Calculated properties

We ran r²SCAN with HSE06 band edges on the point defect Cl(O) in Sr3GeO5 (P4/ncc, No. 130) (Wyckoff 4c, x = 0.25, y = 0.25, z = 0.21, in the chemical potential limit that most favors the defect) and found that its formation energy E_f of the defect with charge +1 for a Fermi level at the top of the valence band is -2.50 eV and its formation energy E_f of the defect with charge -1 for a Fermi level at the top of the valence band is 5.73 eV.
We ran r²SCAN with HSE06 band edges on the point defect F(Te) in lanthanum oxytelluride (I4/mmm, No. 139) (in the growth regime where the defect forms most readily) and found that its formation energy E_f of the defect with charge +1 for a Fermi level at the top of the valence band is -1.23 eV and its formation energy E_f of the defect with charge 0 for a Fermi level at the top of the valence band is 1.05 eV.
We ran r2SCAN meta-GGA on the (010) surface of Sc5SeS5 (C2/m) (ending in Sc5SeS5 over Sc5SeS5) and found that its azimuthally averaged tensile surface stress is 1.4 N/m.
When a (310)-oriented surface of Mg3ZnO4 (Pm-3m, No. 221) (half a layer of Mg2O2 termination above MgZnO2) is calculated with r2SCAN meta-GGA, the γ_avg is 1.47 J/m^2, the E_SS − E_V (filled surface states) is 0.17 eV, the empty surface state depth below E_C is 0.84 eV and the average of the principal surface stresses (mean of both faces, tension positive) is 2.2 N/m.